Simulation summary

crystal & space group & case & method & remark & result \\
\hline
AlGa3Se2S2 & Pm & - & HSE06+D3 & - & max. Γ phonon freq. (computed cell) 431.4 1/cm; mixing enthalpy with respect to P2/m Ga2SeS and P2/m Al2SeS -9.317 meV atom⁻¹ \\
BaSr2In4O9 & R32 & - & DFT-r2SCAN & - & max. Γ phonon freq. (computed cell) 673.9 1/cm \\
B2 RuGa & Pm-3m & - & DFT-PBEsol & - & max. Γ phonon freq. (computed cell) 264.2 1/cm; Poisson's ratio (Hill) 0.303; longitudinal acoustic velocity (polycrystalline average) 5.879 km/s; aggregate shear-wave velocity VS 3.127 km/s; Debye temperature from elastic constants 438.3 K \\
MgVO2 & C2/m & uniaxial [100] strain of +2% & DFT-r2SCAN & - & max. Γ phonon freq. (computed cell) 564.0 1/cm; max. atomic spin moment ms 2.301 μB; E_strain 3.036 meV atom⁻¹; uniaxial stress (tension positive) 5.032 GPa \\
ZnAl2SeS3 & Cm & - & DFT-r2SCAN & - & max. Γ phonon freq. (computed cell) 465.0 1/cm; mixing enthalpy with respect to P-42m ZnAl2Se4 and P-42m ZnAl2S4 5.048 meV atom⁻¹ \\
LaZnGe & P-6m2 & - & PET-OMAD-S (machine-learned potential) & - & max. Γ phonon freq. (computed cell) 241.1 1/cm \\
RbCdIrBr6 & P312 & - & DFT-r2SCAN & - & max. Γ phonon freq. (computed cell) 218.0 1/cm \\
SrCaLi2HfSe5 & Cm & - & DFT-HSE06 & - & max. Γ phonon freq. (computed cell) 413.5 1/cm; mixing enthalpy with respect to C2/m Sr2Li2HfSe5 and C2/m Ca2Li2HfSe5 0.590 meV atom⁻¹ \\
La2YC3O9F3 & Amm2 & - & DFT-r2SCAN & - & max. Γ phonon freq. (computed cell) 1476 1/cm \\
HgI2Br & P1 & - & r2SCAN+D3(BJ) & - & max. Γ phonon freq. (computed cell) 230.4 1/cm \\
Li3SbSe4 & I-42m & - & DFT-PBEsol & - & max. Γ phonon freq. (computed cell) 371.5 1/cm \\
TiZrS3Se & Pm & - & MACE-MPA-0+D3(BJ) (machine-learned potential) & - & max. Γ phonon freq. (computed cell) 335.3 1/cm \\
GaAlB2As4 & Pm & - & DFT-HSE06 & - & max. Γ phonon freq. (computed cell) 657.3 1/cm \\
Ba4HfSnO8 & Cmmm & - & DFT-PBEsol & - & max. Γ phonon freq. (computed cell) 756.7 1/cm; mixing enthalpy with respect to I4/mmm Ba2SnO4 and I4/mmm Ba2HfO4 -6.005 meV atom⁻¹; orientationally averaged effective hole mass (harmonic average) 1.912 m_0; G_Hill 58.80 GPa; E_Hill 150.9 GPa; Poisson's ratio (Hill) 0.283 \\
Y2AsN & P4/mmm & - & vdW-DF2 & - & max. Γ phonon freq. (computed cell) 267.1 1/cm \\
MgCd3Se4 & P-42m & lattice fixed to that of MnCd3Se4 & DFT-r2SCAN & - & max. Γ phonon freq. (computed cell) 298.3 1/cm \\
scheelite SrWO4 & - & - & DFT-HSE06 & - & max. Γ phonon freq. (computed cell) 955.3 1/cm \\
BaSrPb4Te6 & C2/m & - & DFT-HSE06 & - & max. Γ phonon freq. (computed cell) 142.2 1/cm; mixing enthalpy with respect to Immm SrPb2Te3 and Immm BaPb2Te3 -0.391 meV atom⁻¹ \\
rock-salt MgSe & Fm-3m & - & rVV10 & - & max. Γ phonon freq. (computed cell) 311.3 1/cm \\
Ti2TaVMn & Fmm2 & - & DFT-r2SCAN & doubtful & max. Γ phonon freq. (computed cell) 252.1 1/cm \\
La3GeS2 & Immm & - & PET-OMAD-S (machine-learned potential) & - & max. Γ phonon freq. (computed cell) 237.5 1/cm \\
Ba2SnO4 & P2_1/m & - & MACE-MPA-0 (machine-learned potential) & - & max. Γ phonon freq. (computed cell) 621.3 1/cm \\
TaFeCoSi & F-43m & - & PET-OMat-S (machine-learned potential) & - & max. Γ phonon freq. (computed cell) 316.8 1/cm \\
In2O2ClBr & Pmm2 & - & HSE06+D3(BJ) & - & max. Γ phonon freq. (computed cell) 651.2 1/cm \\
GeSn2Si & Cm & - & GFN1-xTB (tight binding) & - & max. Γ phonon freq. (computed cell) 389.7 1/cm; mixing enthalpy with respect to Cmme GeSi3 and Cmme GeSn3 35.35 meV atom⁻¹ \\
CsNbF3 & Pm-3m & - & DFT-r2SCAN & doubtful: the cells may be in different spin or electronic states, so their differences needn't come from the stated change & max. Γ phonon freq. (computed cell) 425.4 1/cm \\
KMgAgTe2 & I-4m2 & - & SevenNet-l3i5+D3(BJ) (machine-learned potential) & - & max. Γ phonon freq. (computed cell) 237.3 1/cm \\
CuHgInS3 & P1 & - & SOGGA11 & - & max. Γ phonon freq. (computed cell) 310.8 1/cm \\
NbWNiAl3 & R3m & - & DFT-PBEsol & - & max. Γ phonon freq. (computed cell) 570.9 1/cm; mixing enthalpy with respect to R-3m W2NiAl3 and R-3m Nb2NiAl3 -24.40 meV atom⁻¹ \\
Pb2SbAsO4I2 & Amm2 & - & DFT-r2SCAN & - & max. Γ phonon freq. (computed cell) 568.9 1/cm \\
Ba2NiPdO6 & P3m1 & - & PET-OMAD-S (machine-learned potential) & doubtful & max. Γ phonon freq. (computed cell) 608.4 1/cm \\
KAg2BiCl6 & R-3 & - & DFT-r2SCAN & - & max. Γ phonon freq. (computed cell) 245.7 1/cm \\